First-principles data

Compound  Symmetry  System  Theory  Remark  Highest optical phonon frequency at Γ [cm-1]
NbTaW4  Cmmm  -  DFT (PBEsol)  without LO-TO splitting  240
GaIn5S3Se3  P3m1  (0001)-plane biaxial strain: +0.75%  rVV10  without LO-TO splitting  262
Al2As3Ga2P  Pmm2  -  r2SCAN meta-GGA  without LO-TO splitting  423
BrCl2Na  P6_3/mmc  -  r2SCAN meta-GGA  without LO-TO splitting  311